Simulation summary

* Hf3Zr3GaBi2 (P-62m), (10-10) surface, 19.7 Å film: HSE06 hybrid DFT computed band-gap energy 0.0 eV
* orthorhombic MgVO3 (Cmcm, #63), Bi_Mg center, 1 in every 6 substituted: r2SCAN meta-GGA M_tot per cell 7 μB, largest single-site spin moment (m_max) 0.849 μB
* tetragonal Nb2TiMoC4 (I-4m2, #119), (100) face, slab thickness = 11.0 Å: r2SCAN meta-GGA average nearest-neighbour interatomic distance 2.132 angstrom, film thickness (nucleus to nucleus) 9.003 angstrom, minimum atomic pair distance r_min 2.023 angstrom
* tetragonal YIrAsO (P4/nmm, #129), neutral V_Ir center, 32-atom supercell, referenced to the pure elements: DFT (PBEsol) defect formation enthalpy ΔHf 0.3 eV
* hexagonal UReB3 (P63/mmc, #194), Sc_U center, 1 in every 12 substituted: HSE06 hybrid DFT (remark: doubtful: it includes the strain energy of another functional's geometry) ΔE_sub 0.3 eV
* tetragonal Mg2Pd5PtB (I4mm, #107): PET-OMat-S (machine-learned potential) transverse wave speed cT in a polycrystalline solid 2.388 km s⁻¹, θD^el 324.0 K
* pyrite palladium dinitride, (001) face, slab thickness = 9.7 Å: HSE06 hybrid DFT ionization potential 4.2 eV
* Cu2Ga4S6IBr (P1): PET-OMAD-S (machine-learned potential) bulk modulus B0 46 GPa
* tetragonal magnesium sulphide (P42/mnm, #136), P_S center, 1 in every 16 substituted: DFT (PBEsol) computed largest energy gap near the Fermi level 2.174 eV, computed E_LUMO − E_HOMO 0.523 eV
* CoSn2, (100) film, about 13 Å thick: mBEEF WF 4.5 eV
* trigonal W2TiMoS8 (P3m1, #156), Sb_Mo center, 1 in every 4 substituted: r²SCAN+D3(BJ) cell length a 3.240 angstrom, unit-cell edge length c 24.46 angstrom, mean distance between the dopant and its 6 nearest neighbours 2.517 angstrom, ΔV/V (per-atom volumes) 1.941 %
* tetragonal CaPtPdGa2 (P4/nmm, #129): r2SCAN meta-GGA cell length a 4.146 angstrom, unit-cell edge length c 10.84 angstrom, density ρ 8.572 g/cm3, average nearest-neighbour interatomic distance 2.642 angstrom, minimum atomic pair distance r_min 2.489 angstrom
* orthorhombic Sc5In3N8 (Fmm2, #42), neutral V_Sc center (site 4 of 4), 32-atom supercell: HSE06 hybrid DFT computed largest energy gap near the Fermi level 2.150 eV, computed E_LUMO − E_HOMO 0.000 eV, M_tot per cell 3 μB, largest single-site spin moment (m_max) 0.324 μB
* tetragonal ScHfCo2 (P4/mmm, #123), (110) face, slab thickness = 8.8 Å: HSE06 hybrid DFT density of states within about 0.2 eV of the Fermi energy 0.360 states/eV per atom, spin polarization P close to the Fermi level 22.76 %, largest single-site spin moment (m_max) 1.656 μB
* LaAu2In2 (I4/mmm), (100) surface, 8.7 Å film: vdW-DF2 (remark: doubtful: it includes the strain energy of another functional's geometry) specific surface energy 0.6 J m⁻²
* tetragonal AgZn2BO4 (I-42m, #121): HSE03 computed band-gap energy 1.9 eV
* L10 CoNi, (110) face, slab thickness = 8.6 Å: DFT-LDA WF 5.2 eV
* trigonal TaNbW4 (P-3m1, #164), (10-10) face, slab thickness = 11.7 Å: r²SCAN+SOC (remark: doubtful) density of states within about 0.2 eV of the Fermi energy 0.646 states/eV per atom
* tetragonal GdScSi (I4/mmm, #139), (100) face, slab thickness = 4.2 Å: r2SCAN meta-GGA density of states within about 0.2 eV of the Fermi energy 0.663 states/eV per atom, spin polarization P close to the Fermi level 76.45 %, largest single-site spin moment (m_max) 7.009 μB
* cubic ZrRuRhGa (F-43m, #216), (110) face, slab thickness = 4.4 Å: DFT (PBEsol) specific surface energy 2.0 J m⁻²
* δ-AuSn (P63/mmc, #194), Mo_Sn center, 1 in every 16 substituted: r2SCAN meta-GGA cell length a 4.338 angstrom, unit-cell edge length c 5.611 angstrom, ΔV/V (per-atom volumes) -0.768 %
* Li3PTe4 (Pmn21): BLYP me* 0.68 m₀
* tetragonal CaMgAu5 (I-4m2, #119): r2SCAN meta-GGA density ρ 12.82 g/cm3, average nearest-neighbour interatomic distance 2.812 angstrom, cell length a 7.114 angstrom, unit-cell edge length c 5.369 angstrom, average distance from Au to its 10 nearest neighbors 2.921 angstrom
* trigonal NaGeBiTe3 (P3m1, #156), (11-20) face, slab thickness = 8.6 Å: r2SCAN meta-GGA specific surface energy 0.3 J m⁻²
* trigonal TiVN (P3m1, #156), (11-20) face, slab thickness = 5.8 Å: optB88-vdW WF 3.0 eV
* cubic La3Au3Bi4 (I-43d, #220), Ni_Au center, 1 in every 12 substituted: r2SCAN meta-GGA cell length a 10.36 angstrom, mean distance between the dopant and its 8 nearest neighbours 2.923 angstrom, ΔV/V (per-atom volumes) -0.945 %
* cubic CrMn2Co (Fm-3m, #225), Ni_Co center, 1 in every 8 substituted: r2SCAN meta-GGA (remark: doubtful) ΔE_sub 0.0 eV
* rhombohedral Ga5Al3As8 (R3m, #160): r2SCAN meta-GGA cell length a 4.011 angstrom, unit-cell edge length c 78.57 angstrom
* monoclinic WMoSiGe3 (Cm, #8), (010) face, slab thickness = 9.8 Å: DFT (PBEsol) density of states within about 0.2 eV of the Fermi energy 0.555 states/eV per atom
* Ag3Cu2 (I4/mmm), (110) surface, 7.9 Å film: DFT-LDA WF 4.8 eV
* tetragonal CsIF (I4/mmm, #139): SevenNet-l3i5+D3(BJ) (machine-learned potential) (remark: without LO-TO splitting) highest phonon wavenumber at q = 0 (without LO–TO splitting) 245 cm-1
* monoclinic Cu3AgBi2O6 (P21/c, #14): SevenNet-0 (machine-learned potential) θD^el 221.0 K